Simulation summary

LiMnSb (lithium manganese antimonide) [P4/nmm], Hᵢ⁰ center, 24-atom host supercell / AM05 / net spin magnetization integrated over the cell: 1 μB / largest local magnetic moment (spin contribution): 3.958 μB
hexagonal cesium trichlorovanadate(II) [P6₃/mmc] / r2SCAN+rVV10 (remark: not the ground state) / magnetic moment per atom: 0.6 μ_B/atom
IrB₃ (iridium boride) [P6₃/mmc] / PET-OMat-S (machine-learned potential) / volume per atom: 9 A^3/atom
intermetallic Sc₂ZrIr₉ [P4/mmm], V_Ir⁰ center (site 3 of 4), 24-atom host supercell / r2SCAN meta-GGA / mean outward NN displacement Δr around the defect: -0.015 Å / maximum displacement of a host atom from its unrelaxed position: 0.040 Å
YScSe₂ (yttrium scandium selenide) [P4/mmm], Yᵢ⁰ center, supercell size: 32 atoms, reference: pure elements / HSE06 hybrid DFT (remark: doubtful: it includes the strain energy of another functional's geometry) / ΔEf: 2.8 eV
ZrV₂Te₆ (zirconium vanadium telluride) [C2/m], 2D sheet, number of layers: 1 / r2SCAN+D3(BJ) / E_vac − EF: 5.2 eV
Na2AgAuPb2Se4 [P-1] / HSE06 hybrid DFT / formation energy: -0.6 eV atom⁻¹
Ag₂TcI₆ (silver technetium iodide) [R3̄], 2D sheet, number of layers: 1 / HSE06 hybrid DFT / computed band gap: 0.0 eV
MnP-type palladium monosilicide / HISS / average DOS within approximately ±0.4 eV of the Fermi level: 0.211 states/eV per atom
intermetallic Sr₂CaAu [Pnma], (1 1 0) surface plane, 9.4 Å thick film / r2SCAN meta-GGA / ⟨dNN⟩: 3.042 Å / film thickness t from the outermost nuclear positions: 7.967 Å / shortest interatomic distance: 2.919 Å
intermetallic Sc₃Au₂Al₂Zn₂ [Cm] / r2SCAN+SOC / average DOS within approximately ±0.4 eV of the Fermi level: 0.509 states/eV per atom
In₂GaTe₂Se [C2], I_Se center, 1 out of 5 / BEEF-vdW / ΔE_sub: -0.2 eV